Compound, Space group, Method, Remark, Relative total energy (P2/c phase taken as zero) [meV per atom]
ScNbO4, I41/a, mBEEF, doubtful: it includes the strain energy of another functional's geometry, 26.62